First-principles data

| compound | symmetry | system | expt. | method | result |
|---|---|---|---|---|---|
| stannite silver zinc tin sulfide | - | -0.75% biaxial strain in the (110) plane | unstrained Ag2ZnSnS4 (pirquitasite, I-4): density 4.822 g/cm³ (X-ray density, natural mineral); unstrained Ag2ZnSnS4 (pirquitasite, stannite type, I-42m): a = 5.786, c = 10.829 Å | GGA-PBEsol | length of lattice vector a 5.474 angstrom; c lattice constant 11.79 angstrom; crystallographic density Dx 4.963 g/cc; mean nearest-neighbour distance 2.384 angstrom; shortest center-to-vertex distance in the Zn coordination polyhedron 2.332 angstrom; maximum distance from Zn to its first-shell neighbors 2.342 angstrom |
| AgLiTa2O6 | Cmmm, No. 65 | at 3 GPa | - | GGA-PBE | mh* (harmonic average over directions) 0.866 mₑ |
| ordered In0.25Ga0.5Al0.25P | P-4m2, No. 115 | - | - | PET-OMat-S (machine-learned potential) | mean atomic volume 22 Å^3/atom |
| TaNbO5 | Pmc21 | +1.5% uniaxial strain along [010] | - | HSE06@PBE | computed energy gap 4.5 eV |